Simulation summary

Cd4HgS5 (space group I-4) was studied in MACE-MPA-0 (machine-learned potential), where its elastic modulus C44 equals 23.73 GPa. Ti2Ta2NbCo5 (space group No. 123) (+3% biaxial strain in (110), no Poisson relaxation) was studied in vdW-DF (remark: doubtful), where its energy relative to the unstrained structure equals 30.86 meV atom⁻¹. Within rigid-ion Morse (force field), ordered Mg2Ge0.5Si0.5O4 (space group No. 156) (+0.8% strain applied along the [0001] axis) is found to have an atomic volume of 11.1 A^3/atom. A free-standing 2D crystal of VS2 (using the SnS2 cell parameters) was studied in PBE, where its lowest zone-centre optic mode frequency (negative when imaginary) equals -206.1 cm^-1. B2 AlIr was studied in r²SCAN (remark: doubtful), where its D(E) averaged from about 0.2 eV below to about 0.2 eV above EF equals 0.233 states/eV per atom. ordered In0.5Ga0.5P0.5Sb0.5 (space group No. 156) (biaxial ε∥ = -2.4%, (0001) plane) was studied in LDA (remark: without LO-TO splitting), where its ω_max(Γ) equals 348 cm^-1. ordered Hf0.25Zr0.5Ti0.25O2 (space group No. 35) was studied in PBEsol, where its density ρ equals 6.179 g cm⁻³, its average nearest-neighbor distance ⟨dNN⟩ equals 2.017 angstrom, its a equals 6.750 angstrom, its b equals 6.757 angstrom, its unit-cell parameter c equals 6.326 angstrom and its mean bond length between the Zr site and its 6 nearest neighbours equals 2.093 angstrom. Within revTPSS, ordered ScTa0.5Nb0.5O4 (space group No. 3) is found to have a computed direct band gap of 3.779 eV. Within PET-MAD-S 1.6+D3(BJ) (machine-learned potential), a free-standing 2D crystal of In3Al2GaSe6 (ε_biax = +2.25% in plane) is found to have an energy relative to the unstrained structure of 8.357 meV atom⁻¹ and a mean in-plane stress (σxx + σyy)/2 (negative in compression) of 1.735 N/m. ordered Sn0.6Ge0.4 (space group No. 127) was studied in PET-OMat-S (machine-learned potential), where its bulk elastic modulus equals 49 GPa. Within PBE, ScZr3Si4 (space group No. 44) (biaxial ε∥ = +2%, (001) plane) is found to have an atomic volume of 18.3 A^3/atom. V3Sb2 (space group No. 166) (biaxial ε∥ = -1%, (0001) plane) was studied in r²SCAN, where its atomic volume equals 17.5 A^3/atom. A free-standing 2D crystal of ordered In0.5Ga0.5S0.5Se0.5 (uniaxial strain of +2% parallel to the shortest primitive vector) was studied in PBEsol+D3(BJ) (remark: doubtful), where its conduction band minimum below the vacuum level equals 4.38 eV. Within HSE06@PBE, a sheet of GeS is found to have a computed direct band gap of 2.642 eV. InBAs2 (space group P-4m2) (+4.5% biaxial strain in the (001) plane) was studied in PBE, where its atomic volume equals 22.0 A^3/atom. Within PET-OMat-S (machine-learned potential), ordered Hf0.5Ti0.5C (space group No. 166) (biaxial ε∥ = -2.25%, (0001) plane) is found to have an energy relative to the unstrained structure of 18.25 meV atom⁻¹ and a half-trace of the in-plane stress tensor (compression negative) of -11.97 GPa.